DFT results

Task: estimate the r²SCAN result for PbSc₂Te₃Se (space group Pnma).
Answer: V/N 29.6 Å³/atom

Q: What does r²SCAN give for Sr2Pt2Ag (space group Immm)?
A: The α²F-weighted log-average phonon energy from r2SCAN is 8.2 meV and the electron–phonon coupling constant times mean square phonon energy is 22 meV².